Calculated properties

Compound & Symmetry & Case & Method & Remark & Result \\
\hline
amorphous Ga-Zn oxide (Ga:Zn = 1:5) & - & O atom (bonded to 4 Zn at 1.90 to 2.06 Å), defect-free, quenched sample 3 & r2SCAN with semicore states & such values missed their lab check; a learned potential made the glass & ¹⁷O quadrupole coupling C_Q (eQV_zz/h) 2.22 MHz \\
InP (F-43m) with Hg on 3.12% of the In sites (6.1×10²⁰ cm⁻³) & - & periodic array of neutral dopants, at the undoped r2SCAN+rVV10 lattice, no spin-orbit coupling & DFT (r2SCAN) & not checked against measurements & E$_F$ depth below E$_V$ (undoped host in the RBA, same hole density p) 0.175 eV; N(E$_F$) of the undoped host with rigid bands at the same hole concentration 5.3e+21 per eV per cm³ \\
the first transition state in the aqueous cleavage of the Ge-Si bond of Ge(SiH3)3-SiH3 (a cluster model of SiGe) by water (helped by NH3) & - & 3 further explicit waters, etchant at 1 mol/L, direct path with no adduct; at this point: Ge-O forms and Ge-Si breaks & ωB97M-V/SMD//B3LYP-D4 & - & Wiberg bond index of the Ge–Si bond to the leaving group 0.53; IAO-derived charge of the germanium center 0.21 e; leaving-silicon IAO charge 0.00 e; Wiberg bond index (WBI) for the incipient Ge–O bond 0.53 \\
clean Ru(0001) surface & - & band of the bend of CH bonded to two C, Pt and Ru (the highest in wavenumber of 8 such; one mode per cell) at the reacting site after the step Pt(MeCp)Me3 → C9H15Pt* + H* (Pt(MeCp)Me3 dissociates at a C-H bond of the ring's methyl), cell area 1.0 nm² & DFT (PBEsol) & not checked against measurements; the product may have lower forms & infrared band strength per cell for out-of-plane polarisation 1.5 km/mol \\
MoN & Pnma & vacancy-mediated migration of hafnium, substituting for Mo, with an Mo vacancy partner, cell setting b < c < a & DFT (r2SCAN) & not checked against measurements; the perfect host can distort, which makes this less sure; a structure wasn't relaxed in its final electronic state & vacancy–solute binding energy, positive for attraction 0.67 eV \\
Se vacancy with added F close to the interface between amorphous Al$_2$O$_3$ and the underlying monolayer WSe$_2$ & - & 1.6 Å from interface 1, on the WSe$_2$ monolayer side & HSE06+D3(BJ) & one site in one model; shallow levels aren't counted; includes a wider rearrangement of the stack & equilibrium charge state at E$_F$ = E$_{VBM}$ of monolayer WSe$_2$ 1 e; charge state with the lowest formation energy for E$_F$ at the CBM of ML WSe$_2$ -2 e \\
GaN & - & defect pair of phosphorus at the nitrogen position and a nitrogen-site vacancy, total magnetic moment 1 μB for q = +2 and 0 μB for q = +1 & DFT (r2SCAN) & one charge is never the lowest (negative U); one charge would lose its carrier to a band; from an extrapolated curve; such barriers missed their lab check, and real ones can be far lower & ΔE$_b$ for electron capture, q = +2 (classical, from potential energy curves along the configuration coordinate) 0.89 eV; non-radiative electron-capture barrier by Marcus theory, starting from charge state +2 1.30 eV; non-radiative hole-capture barrier by Marcus theory, starting from charge state +1 0.23 eV \\
threefold-coordinated Si atom with one dangling bond and three N neighbours, near the interface between Si$_3$N$_4$ and GaN(1$\bar{1}$00) & - & 5.0 Å from interface 2 on the amorphous Si$_3$N$_4$ side & TASK & one site in one model; shallow levels aren't counted & defect charge q stable over the whole GaN bandgap 1 e \\
the aqueous cleavage of the Mo-O bond of MoO2(OH)-OMoO2OH (a cluster model of MoO3) by H3PO4 & - & 2 further explicit waters, etchant at 1 mol/L, an alternative to the lowest path found, a path on which the metal first binds the new group & ωB97M-V/SMD//B3LYP-D4 & this method missed its lab check; the metal has fewer neighbors than in many solids, so may react far more easily than its film; the metal may hold too few waters; ωB97M-V's barriers on metals are below measured ones; forms with a further bridge, which can be much lower, were left out & Gibbs energy of activation at 25 °C taken as the largest increase from the reactants or any preceding minimum 53.9 kJ/mol \\
GaP & - & arsenic at the gallium position, total magnetic moment 0 μB for q = +2 and 1 μB for q = +1 & hybrid DFT (HSE06) & the same atoms are lower as another defect; such values missed their lab check & relaxation energy in charge state +2, from the equilibrium geometry of charge state +1 0.24 eV; electron–phonon coupling strength (Huang–Rhys factor) in charge state +2, from the geometry of charge state +1 7.5; effective phonon energy at charge +2, +2/+1 configuration coordinate 30 meV; relaxation energy in charge state +1, from the equilibrium geometry of charge state +2 0.24 eV; electron–phonon coupling strength (Huang–Rhys factor) in charge state +1, from the geometry of charge state +2 7.9; effective phonon energy at charge +1, +2/+1 configuration coordinate 30 meV \\
Ta & P42/mnm & interstitial Cr & DFT (r2SCAN) & not checked against measurements & solution energy of Cr relative to bulk Cr 2.75 eV \\
N$_2$OSi$_2$ & Cmc2$_1$ & diffusion of interstitial cobalt, path: the lowest for long-range travel along one line, charge +1 & hybrid DFT (HSE06) & a rival form or path lies close; the supercell may bias an open shell's anisotropy; not checked against measurements & ∂E$_m$/∂ε$_{biax}$ in the (001) plane, tensile strain positive -86 meV/%; strain sensitivity of the diffusion (migration) barrier, ∂E$_m$/∂ε, uniaxial stress along [100], tension positive -8 meV/% \\
CoAl & Pm-3m & randomly placed Al atoms on Co sites, 11.8 per 100 lattice sites, or 24% of the Co sites, begun with parallel moments & r2SCAN on PBEsol geometries & this functional tends to overestimate metals' moments & DOS at E$_F$ 0.32 states/(eV atom) \\
MgO$_2$Zn & Pmc2$_1$ & barium at the zinc position, ordered alloy & hybrid DFT (HSE06) & - & PL FWHM (300 K, electron capture, initial charge +1) 0.60 eV \\
reaction Co(tmeda)Cl2* → Co(CH3N(CH2)CH2CH2N(CH3)CH3)Cl2* + H* on Co/Si-terminated CoSi(100) precovered with 3.8 I per nm² & - & 1.56 nm² cell, tmeda: tetramethylethylenediamine & RPBE//rev-vdW-DF2 & the search may have missed a lower arrangement of the layer; any barrier to entering the layer is left out & transition-state energy relative to the gas-phase reactant 2.18 eV \\
W diffusion along the coincidence interface of Ru(0001) with N-terminated wurtzite AlN(000-1) & - & 4:3 coincidence cell, rotation angle 30°, AlN strained by 0.5% and 0.5% & DFT (PBEsol) & the same calculation in r2SCAN missed its lab check; an idealized interface & relative energy of substitutional W, referenced to the most stable W state there 0.00 eV; relative stability of the W_Ru–V_Ru pair (energy above the most stable W state there) 1.12 eV \\